Computed values

Crystal  System  Functional  Remark  ¹¹⁵In NMR quadrupolar coupling parameter C_Q [MHz]
amorphous indium zinc oxide with an atomic In:Zn ratio of 5:1  In atom (bonded to 5 O at 2.08 to 2.16 Å), quenched sample no. 3, free of defects  LAK on r²SCAN geometries  such values missed their lab check, which had only other elements; a learned potential made the glass  -238
amorphous indium gallium oxide with an atomic In:Ga ratio of 2:1  In atom (bonded to 5 O at 2.08 to 2.27 Å), quenched sample no. 3, free of defects  LAK on r²SCAN geometries  such values missed their lab check, which had only other elements; a learned potential made the glass  333